Calculated properties

Within DFT-r2SCAN, Cd4BeMgSe2Te4 (space group #5) (-1% uniaxial strain along [010]) (remark: without LO-TO splitting) is found to have an ω_max(Γ) of 409 1/cm. Si2CN4 (space group #41) (+1.2% uniaxial strain along [100]) was studied in DFT-HSE06 (remark: without LO-TO splitting), where its ω_max(Γ) equals 2357 1/cm.